Computed values

formula  case  functional  remark  result
otherwise clean InP(110) surface  reaction H2(g) + CH3* → H* + CH4(g) (exchange with a surface group; the molecule's H atom bonds to the surface group's C atom, and the rest of the molecule stays on the surface) at a surface In atom, H adsorbed on a neighbouring P atom, 1.47 nm² slab cell  transition-state theory on RPBE//r2SCAN+rVV10  not checked against measurements  log10 of the rate of crossing the barrier in s⁻¹ (from the gas at 1 Torr, per free site, 400 °C) -7.4; log10 of the rate of crossing the barrier in s⁻¹ (from the gas at 1 Torr, per free site, 550 °C) -5.4; log10 of the rate of crossing the barrier in s⁻¹ (from the gas at 1 Torr, per free site, 700 °C) -4.1
bixbyite-structure In2O3(111) surface hydroxylated with 3.4 bridge-bonded OH per nm²  reaction O-SnMe(NMe2)2* + H2O → O-SnMe(NMe2)(OH)* + HNMe2 (co-reactant's ligand exchange; following O-H* + SnMe(NMe2)3 → O-SnMe(NMe2)2* + HNMe2; the grafted Sn is bonded to one O of the surface), 1.78 nm² supercell  transition-state theory on RPBE//r2SCAN+rVV10  r2SCAN+rVV10 missed its lab check on barriers; the barrier may be largely the molecule's release from another site  log10 of the rate of crossing the barrier in s⁻¹ (from the gas at 1 Torr, per free site, 100 °C) -3.8; log10 of the rate of crossing the barrier in s⁻¹ (from the gas at 1 Torr, per free site, 200 °C) -2.7; log10 of the rate of crossing the barrier in s⁻¹ (from the gas at 1 Torr, per free site, 300 °C) -2.0; log10 of the rate of crossing the barrier in s⁻¹ (from the gas at 1 Torr, per free site, 400 °C) -1.5; log10 of the rate constant of crossing the barrier in s⁻¹ (from the adsorbed state, 100 °C) 5.6
(111)-oriented β-PbF2 surface  ligand transfer F* + SiHCl(CH3)2 → Cl* + SiHF(CH3)2, which hands Cl to a top Pb atom (originally bonded to 7 F), 1.35 nm² supercell  transition-state theory on ωB97M-V//r2SCAN+rVV10  r2SCAN+rVV10 missed its lab check on barriers  log10 of the rate of crossing the barrier in s⁻¹ (from the gas at 1 Torr, per free site, 150 °C) -0.6; log10 of the rate of crossing the barrier in s⁻¹ (from the gas at 1 Torr, per free site, 250 °C) -0.4; log10 of the rate of crossing the barrier in s⁻¹ (from the gas at 1 Torr, per free site, 350 °C) -0.3; log10 of the rate constant of crossing the barrier in s⁻¹ (from the adsorbed state, 150 °C) 6.0; log10 of the rate constant of crossing the barrier in s⁻¹ (from the adsorbed state, 250 °C) 7.0; log10 of the rate constant of crossing the barrier in s⁻¹ (from the adsorbed state, 350 °C) 7.8
bare α-quartz SiO2(0001), closed by siloxane bridges  reaction H2 → H* + H* (dissociative adsorption), 1.44 nm² cell  transition-state theory on HSE06-D3(BJ)//r2SCAN+rVV10 with a CCSD(T) cluster correction  r2SCAN+rVV10 missed its lab check on barriers; another bond may react more easily; may be largely strain  log10 of the rate of crossing the barrier in s⁻¹ (from the gas at 1 Torr, per free site, 100 °C) -42.5; log10 of the rate of crossing the barrier in s⁻¹ (from the gas at 1 Torr, per free site, 200 °C) -32.6; log10 of the rate of crossing the barrier in s⁻¹ (from the gas at 1 Torr, per free site, 300 °C) -26.3; log10 of the rate of crossing the barrier in s⁻¹ (from the gas at 1 Torr, per free site, 400 °C) -21.8